{"formula": "reaction SbO2Cl(g) → SbO2(g) + Cl(g)", "xc": "ωB97M-V//ωB97X-D3(BJ)", "remark": "not checked against measurements", "energy required to break the bond at T = 0 K [eV]": 2.42}